Computed values

SevenNet-l3i5 (machine-learned potential) predicts that Ir2Te (P63/mmc) has a bulk modulus K of 209 GPa.
MACE-MPA-0 (machine-learned potential) predicts that hexagonal Ni3N has a bulk modulus K of 200 GPa.
HSE06 gives Co1 Ni3 Pt2 Si6 (P4mm) a computed E_gap of 0.0 eV.
r2SCAN predicts that Co2 Cr1 Ge1 (P4/mmm) (under 2 GPa pressure) has a magnetic moment of 1.0 μB/atom.